Calculated properties

| crystal | symmetry | system | functional | remark | result |
|---|---|---|---|---|---|
| triclinic CuMg2As2O8 | No. 2 | - | DFT (r2SCAN) | - | largest spin moment on one atom 0.700 μB |
| orthorhombic BaCu3O4 | No. 65 | +3% [001] uniaxial strain | DFT (r2SCAN) | - | largest spin moment on one atom 0.566 μB; energy relative to the unstrained cell 2.600 meV/atom; uniaxial stress, positive in tension 1.845 GPa |
| tetragonal Cs2SrMnI5Br | No. 107 | - | r2SCAN+rVV10 | - | largest spin moment on one atom 4.561 μB |
| rhombohedral BaSrLaRuO6 | No. 146 | +3% [11-20] uniaxial strain | SCAN0 | not the ground state | largest spin moment on one atom 2.245 μB |